DFT results

When the Lu-Sn pair (Lu_{Hf}–Sn_{Hf}) in monoclinic hafnia (charge -1, atom: Sn with 7 O at 2.00 to 2.52 Å, part of the defect) is calculated with r²SCAN, the ground-state q_Bader(Sn) is 2.56 e.